First-principles data

When acac* + N2H4* → Hacac* + NH2NH* on Mo(111) (Hacac: acetylacetone (enol), acac: acetylacetonate) is calculated with RPBE//rev-vdW-DF2 (remark: not checked against measurements), the reaction energy E_rxn, non-interacting separate adsorbates is 0.01 eV.

When the reaction Ru(Cp)* + H* → Ru* + CpH* on Ru(10-15) is calculated with RPBE//rev-vdW-DF2 (remark: this method puts whole depositions too far uphill), the reaction energy E_rxn, non-interacting separate adsorbates is 0.67 eV.